{"formula": "Si vacancy with added 2 H near the interface of SiO2 on Si(001) (model 3)", "case": "3.4 Å into the Si from interface 1", "xc": "HISS", "remark": "one site in one model; the same calculation in HSE06 missed its lab check", "ε(0/-1) − E_VBM, Si [eV]": 1.21}